DFT results

r2SCAN+U gives BiNi2BP2O10 (P21/m) (at 600 K) a median mean free path (MFP) of heat-conducting phonons of 14 nm, a median group speed of heat-conducting phonon modes of 3.0 km/s and a median phonon scattering time for heat-carrying modes of 4.7 ps.
r²SCAN gives hexagonal tantalum heminitride (P-31m) (at 300 K) a median mean free path (MFP) of heat-conducting phonons of 86 nm, a median group speed of heat-conducting phonon modes of 1.6 km/s and a median phonon scattering time for heat-carrying modes of 57 ps.
r²SCAN gives BaRhAsO6 (P312) (at 300 K) a median mean free path (MFP) of heat-conducting phonons of 23 nm, a median group speed of heat-conducting phonon modes of 2.6 km/s and a median phonon scattering time for heat-carrying modes of 10 ps.
r2SCAN+U gives β-nickelous oxalate (at 300 K) a median mean free path (MFP) of heat-conducting phonons of 23 nm, a median group speed of heat-conducting phonon modes of 3.6 km/s and a median phonon scattering time for heat-carrying modes of 6.0 ps.